When Ag5CoF8 in R-3m is calculated with PBE+U, the total magnetic moment per atom is 0.29 μB/atom.